At the DD-RSH-CAM level, W at an interstitial site (W_i) in ordered AlSb0.125As0.875 (F-43m) (ordered alloy) (remark: a lower state may be missing; spin-orbit coupling matters here, and is left out; less sure for a partly filled d or f shell; this method missed its lab check) shows a (2+/1+) double donor level above the valence band of 0.42 eV, a (2+/1+) double donor level below the conduction band of 1.36 eV, a (1+/0) donor level above the valence band of 1.08 eV and a (1+/0) donor level below the conduction band of 0.71 eV.

At the transition-state theory on ωB97M-V//r2SCAN+rVV10 level, the reaction O-SbCl2* + H → O-SbCl* + HCl (ligand's removal by a hydrogen atom; following O-H* + SbCl3 → O-SbCl2* + HCl; the grafted Sb is bonded to one O of the surface) on hydroxylated (101) surface of α-cristobalite SiO2, 4.9 OH nm⁻², all single silanols (A = 1.63 nm² per surface cell) (remark: not checked against measurements) shows a log10 of the gas-surface reaction rate in s⁻¹ per free site at a reactant gas pressure of 1 Torr and 100 °C of 1.0, a log10 of the gas-surface reaction rate in s⁻¹ per free site at a reactant gas pressure of 1 Torr and 200 °C of 1.9, a log10 of the gas-surface reaction rate in s⁻¹ per free site at a reactant gas pressure of 1 Torr and 300 °C of 2.5 and a log10 of the gas-surface reaction rate in s⁻¹ per free site at a reactant gas pressure of 1 Torr and 400 °C of 2.9.